Simulation summary

When monoclinic Mn2Co3Pt4Ni3 (P2/m, No. 10) (biaxially strained by +4.5% in the (001) plane) is calculated with MACE-MPA-0 (machine-learned potential), the strain energy per atom is 26.71 meV per atom and the average in-plane normal stress (+ tensile, − compressive) is 5.555 GPa. When VPd2 (Immm) (+1% biaxial strain in the (010) plane) is calculated with r²SCAN+SOC, the near-Fermi-level density of states (DOS, window half-width ≈ 0.2 eV) is 0.824 states/eV per atom and the ⟨v_F⟩ is 3.972 10⁵ m/s.